First-principles data

compound  symmetry  functional  remark  enthalpy of mixing ΔH_mix from the P21/m end members LiSbS2 and LiSbSe2 [meV per atom]
LiSbSeS  Pm  GGA-PBE  doubtful: the cell and its end members may not have kept one structure  9.276